[mTASK] orthorhombic HgSe(100) (space group Pmn21), 9.8 Å thick film: calculated band gap = 0.7 eV; vs lab value: bulk HgSe (F-43m): band gap 0.0 eV (zero-gap material)